| Formula | Symmetry | Case | Method | Remark | Result |
|---|---|---|---|---|---|
| YSc2In3Se6 | No. 12 | - | B1WC | - | calculated electronic band gap 0.99 eV |
| Ba2CaRuO6 | No. 87 | - | PBEsol | not the ground state | bulk modulus 122 GPa |
| Rb4Br2IClF4 | No. 38 | - | PBEsol | - | θ_D from elastic constants 154.0 K |
| NiCu2Pt | No. 123 | - | PBEsol | - | second-order elastic constant C13 184.1 GPa; second-order elastic constant C33 261.6 GPa; second-order elastic constant C44 102.8 GPa; ν (Hill average) 0.352; polycrystalline longitudinal sound velocity 4.824 km s⁻¹; transverse sound velocity v_t of the polycrystalline aggregate 2.302 km s⁻¹ |
| Hf3Co | No. 123 | - | LDA | - | calculated electronic band gap 0.00 eV |
| ScTiN | No. 156 | using the ScZrN cell parameters | PBEsol | - | in-plane ρ_0 × λ (⊥ c) 15.66 10⁻¹⁶ Ω m²; ρλ figure of merit for c-axis transport 18.90 10⁻¹⁶ Ω m² |
| LaCoP | I41md | - | optB88-vdW | - | ΔE_f -1.00 eV/atom |
| Cd2Mg2S3Se | R3m | - | evGW0@r2SCAN | - | calculated electronic band gap 3.15 eV |